DFT results

With HISS, we obtain for Si_3≡Si• with added O near the interface of nitrided SiO2 on Si(001) (1.4 Å from interface 1 on the Si side) (remark: one site in one model; shallow levels aren't counted; a lower structure may be missing; the passivant also bonds to other atoms; the defect moves or rebonds away from this site) an equilibrium charge state at EF = E_VBM of Si of 1 e and an equilibrium charge state at EF = EC in Si of -1 e.

Calculations on P on Si's site near the interface of HfO2/SiO2 on Si(001) (distance from interface 1 2.1 Å, within Si, upper (001) face adjoining SiO2) with TASK (remark: one site in one model; shallow levels aren't counted; includes a wider rearrangement of the stack) yield an equilibrium charge state at EF = E_VBM of Si of 1 e and an equilibrium charge state at EF = EC in Si of 0.00 e.

With r2SCAN, we obtain for an O vacancy near the interface of Hf0.5Zr0.5O2/SiO2 on Si(001) (0.1 Å into the amorphous Hf0.5Zr0.5O2 from interface 2, the first interface of SiO2 with Hf0.5Zr0.5O2, at a site bonded to 1 Si + 2 Zr) (remark: one site in one model; shallow levels aren't counted; the defect moves or rebonds away from this site; includes a wider rearrangement of the stack; a lower state of another sort isn't counted; a lower structure may be missing) an equilibrium charge state at EF = E_VBM of Si of 2 e and an equilibrium charge state at EF = EC in Si of 0.00 e.

With TASK, we obtain for a Si vacancy with 3 added H atoms near the Si2N2O/Si(001) interface (3.5 Å from interface 1 on the Si side) (remark: one site in one model; shallow levels aren't counted; includes a wider rearrangement of the stack; a broken-symmetry spin state) an equilibrium charge state at EF = E_VBM of Si of 1 e and an equilibrium charge state at EF = EC in Si of 0.00 e.

With r2SCAN, we obtain for H interstitial close to the Si(001)/Al2O3 interface (0.2 Å into the amorphous Al2O3 from interface 1, the upper (001) face of Si against Al2O3, bonded to 1 O at charge +1, bonded to 1 Si at charge -1) (remark: one site in one model; shallow levels aren't counted; includes a wider rearrangement of the stack; its depth differs with its charge) an equilibrium charge state at EF = E_VBM of Si of 1 e and an equilibrium charge state at EF = EC in Si of -1 e.

With HSE06, we obtain for H interstitial close to the Si(111)/Si3N4 interface (5.8 Å on the Si side of interface 1, coordinated by 2 Si at charge +1 and by 1 Si at charge -1) (remark: one site in one model; shallow levels aren't counted) an equilibrium charge state at EF = E_VBM of Si of 1 e and an equilibrium charge state at EF = EC in Si of -1 e.

Calculations on substitutional C on the Si site with added H near the HfO2/Si(001) interface (distance from interface 1 3.2 Å, within Si, upper (001) face adjoining HfO2) with HISS (remark: one site in one model; shallow levels aren't counted; the passivant doesn't stay bonded at the defect; its depth differs with its charge) yield an equilibrium charge state at EF = E_VBM of Si of 1 e and an equilibrium charge state at EF = EC in Si of -1 e.